Simulation summary

* HfSi2Ge3 (I-4m2): MACE-MPA-0 (machine-learned potential) (remark: doubtful: it relaxed to a cell whose proportions differ from the given one's by over 8%) formation energy 0.2 eV per atom